Computed values

compound; case; functional; remark; result
α-cristobalite SiO2(101) with a single-silanol density of 4.9 nm⁻²; "reaction O-W(NtBu)2(NMe2)* + H2 → O-WH(NtBu)2* + HNMe2 (co-reactant's ligand exchange; following O-H* + W(NtBu)2(NMe2)2 → O-W(NtBu)2(NMe2)* + HNMe2; the grafted W is bonded to one O of the surface), 1.63 nm² cell"; r2SCAN+rVV10; not checked against measurements; "reactant adsorption energy (negative if bound) -0.08 eV; overall reaction energy ΔE (isolated reactants → isolated products) 0.92 eV; energy of the separated products relative to the separated reactants for the best site identified 0.83 eV; pre-desorption reaction energy E_rxn (vs. separated reactants) -0.34 eV; energy cost of releasing the product molecule from the surface into the gas phase 1.26 eV"
MnCl2(10-14); reaction Mn(CH3CN)2* + 2 Cl* → Mn vacancy + MnCl2(CH3CN)2(g) at a top Mn atom (originally bonded to 5 Cl), 1.58 nm² cell; RPBE//r2SCAN+rVV10; "not checked against measurements; a state may be metastable"; energy change on desorption of the etch product 0.31 eV
amorphous In-Ga-Zn-O (In:Ga:Zn = 1:1:4); "nearest metal to an H on metal at an O vacancy holding one H (charge -1; with two electrons trapped on metals)"; r2SCAN ΔSCF; "not checked against measurements; a learned potential made the glass; most sites may ionize in a larger cell; some sites include a lasting rearrangement of the glass; most sites are probably less stable than at charge +1"; "1σ of the Ga 2p CLS (N = 5 sites with Ga as that atom) 0.22 eV; 1σ of the Zn 2p CLS (N = 16 sites with Zn as that atom) 0.26 eV"
gaseous GeEtCl3; name: trichloro(ethyl)germane; binary-encounter-Bethe (BEB) theory on G0W0 levels//ωB97X-D3(BJ); not checked against measurements; electron energy E_max at peak ionization cross section 69 eV